Computed values

Calculations on PbNi3O6 [C2/m] with r²SCAN+rVV10 yield a calculated density of 6.58 g/cm^3 and a cohesive energy (E_coh) of 4.58 eV/atom. With r²SCAN+rVV10, we obtain for Hf2BrCl5 [Amm2] (ISPIN = 1) an atomic volume of 26.6 Å³ per atom.